{"formula": "Sr-Ca-Al compound SrCa₂Al", "sg": "P4mm", "xc": "optPBE-vdW", "enthalpy of formation [eV atom⁻¹]": -0.12}